First-principles data

With optB88-vdW//r²SCAN+rVV10, we obtain for bis(N,N'-diisopropylacetamidinato)manganese adsorbed on a full inhibitor layer of (dimethylamino)trimethylsilane (bound by SiMe3(NMe2) + H* → SiC3H9* + C2H7N; 0.7 per nm²) on methylated amorphous SiO2 (a model of SiOCH), with 2.8 Si-CH3 and 1.4 OH per nm² (1.45 nm² cell) (remark: not checked against measurements; one patch of a glass that a learned potential made; the slab may have a lower form) an energy change on adsorption of the intact molecule (negative if bound) of -1.41 eV.

With rev-vdW-DF2//r²SCAN+rVV10, we obtain for tetrakis(dimethylamido)hafnium adsorbed on aminated monoclinic HfO2(001), with 3.8 bridging NH2 and 3.8 bridging OH per nm² (1.06 nm² cell) (remark: not checked against measurements; crowded by its periodic images; the slab has a lower form) an energy change on adsorption of the intact molecule (negative if bound) of -0.96 eV.

Calculations on tricarbonyl(2,3-dimethylbutadiene)ruthenium adsorbed on H/O/TiN(111) with a full O layer on the next-layer N sites and an H:O ratio of 1:3, H sitting on O (0.93 nm² cell) with rev-vdW-DF2//r²SCAN+rVV10 (remark: not checked against measurements) yield an energy change on adsorption of the intact molecule (negative if bound) of -0.72 eV.

With rev-vdW-DF2//r²SCAN+rVV10, we obtain for triethylaluminium adsorbed on a full inhibitor layer of butanethiol (bound by BuSH → C4H9S* + ½ H2; 6.1 per nm²) on clean W(110) surface (1.48 nm² cell) (remark: not checked against measurements) an energy change on adsorption of the intact molecule (negative if bound) of -0.47 eV.